Simulation summary

When the cesium manganese hydride CsMnH$_3$ (P6$_3$/mmc) is calculated with r²SCAN + spin-orbit coupling, the magnetocrystalline anisotropy constant is -0.11 MJ/m³ and the E$_{MAE}$ is -0.062 meV per magnetic atom. When the strontium silver fluoride Sr$_2$AgF$_6$ (P$\bar{1}$) is calculated with r2SCAN, the m$_h$ at 22° to [100] is 12 m_0 and the hole effective mass m$_h$* at 17° from [010] is 38 m_0.